DFT results

When gaseous Rh(acac)(cod) (acac: acetylacetonato, cod: 1,5-cyclooctadiene) is calculated with ωB97M-V//PBE0-D3(BJ), the electronic ground-state spin multiplicity is 1.
When gaseous BH2(CO)⁻ (anion of: carbonyldihydridoboron) is calculated with ωB97M-V//ωB97X-D3(BJ), the ground state multiplicity M is 1.
We ran ωB97M-V//ωB97X-D3(BJ) on gaseous Ir(CO)(PMe3)⁺ (cation of: carbonyl(trimethylphosphine)iridium) and found that its ground state multiplicity M is 1.
When gaseous AlH(NMe2)⁺ (cation of: (dimethylamido)hydridoaluminium) is calculated with ωB97M-V//ωB97X-D3(BJ), the ground state multiplicity M is 1.
We ran ωB97M-V//ωB97X-D3(BJ) on gaseous RuF3(OH)⁻ (anion of: trifluoro(hydroxo)ruthenium) and found that its ground state multiplicity M is 4.
We ran ωB97M-V//ωB97X-D3(BJ) on gaseous Cr(OH)2⁻ (anion of: dihydroxochromium) and found that its ground state multiplicity M is 6.
We ran ωB97M-V//ωB97X-D3(BJ) on gaseous NbO⁻ (anion of: niobium monoxide) and found that its ground state multiplicity M is 3.
When gaseous Mo(CO)3(PH3)⁺ (cation of: tricarbonyl(phosphine)molybdenum) is calculated with ωB97M-V//ωB97X-D3(BJ), the ground state multiplicity M is 2.
We ran ωB97M-V//PBE0-D3(BJ) on gaseous TaI (remark: spin-orbit coupling is treated only roughly; a ground state's spin is unsure) and found that its electronic ground-state spin multiplicity is 3.
When gaseous RhHCl2⁻ (anion of: dichlorohydridorhodium) is calculated with ωB97M-V//ωB97X-D3(BJ), the ground state multiplicity M is 2.
We ran ωB97M-V//ωB97X-D3(BJ) on gaseous IrO2Cl2⁺ (cation of: dichlorodioxoiridium) and found that its ground state multiplicity M is 1.
When gaseous Ga(dmae) (dmae: 2-dimethylaminoethoxo) is calculated with ωB97M-V//PBE0-D3(BJ), the electronic ground-state spin multiplicity is 1.
When gaseous NiCl2(OMe2)⁻ (in loosely held pieces, anion of: dichloro(dimethyl ether)nickel) is calculated with ωB97M-V//ωB97X-D3(BJ), the ground state multiplicity M is 2.
When gaseous Mo(CO)(CNMe) (name: carbonyl(methyl isocyanide)molybdenum) is calculated with ωB97M-V//ωB97X-D3(BJ) (remark: a ground state's spin is unsure), the ground state multiplicity M is 3.
When gaseous Ru(cyclo[C(CHCH3)CHCHCHCH])(dmpd) (dmpd: 2,4-dimethylpentadienyl) is calculated with ωB97M-V//ωB97X-D3(BJ), the multiplicity of the most stable spin state is 2.
When gaseous ReI is calculated with ωB97M-V//PBE0-D3(BJ) (remark: a ground state's spin is unsure), the electronic ground-state spin multiplicity is 7.
When gaseous MoCl3(OiPr)⁻ (anion of: trichloro(isopropoxo)molybdenum) is calculated with ωB97M-V//ωB97X-D3(BJ), the ground state multiplicity M is 4.
We ran ωB97M-V//ωB97X-D3(BJ) on gaseous BCl2(AsH3)⁻ (anion of: (arsine)dichloroboron) and found that its ground state multiplicity M is 1.
When gaseous Mo(C2H4)(CO)5 is calculated with ωB97M-V//PBE0-D3(BJ), the electronic ground-state spin multiplicity is 1.
We ran ωB97M-V//PBE0-D3(BJ) on gaseous NiCl2(PMe3)2 (remark: a ground state's spin is unsure) and found that its electronic ground-state spin multiplicity is 1.
We ran ωB97M-V//ωB97X-D3(BJ) on gaseous Al(allyl)2⁻ (anion of: bis(allyl)aluminium) and found that its ground state multiplicity M is 1.
We ran ωB97M-V//ωB97X-D3(BJ) on gaseous FeF2⁻ (anion of: iron difluoride) and found that its ground state multiplicity M is 4.
We ran ωB97M-V//ωB97X-D3(BJ) on gaseous IrS3 (name: iridium trisulfide) (remark: spin-contaminated) and found that its ground state multiplicity M is 2.
We ran ωB97M-V//ωB97X-D3(BJ) on gaseous MoCp(NO) (name: (cyclopentadienyl)(nitrosyl)molybdenum) (remark: a ground state's spin is unsure; spin-contaminated) and found that its ground state multiplicity M is 3.